Compound & Case & Theory & R(Se-Si) in the transition-state geometry, new bond [Å] & R(H-Si) in the transition-state geometry, new bond [Å] & Transition-state interatomic distance of the Se–H bond broken in the reaction [Å] & ν$_{i}$(TS), lower bound [1/cm] \\
\hline
otherwise H-covered Si(110) & reaction H2Se(g) → SeH* + H* (dissociative adsorption) at two bonded surface atoms (bare Si and bare Si), 1.25 nm² cell & r2SCAN+rVV10 & 2.48 & 2.35 & 1.56 & 179 \\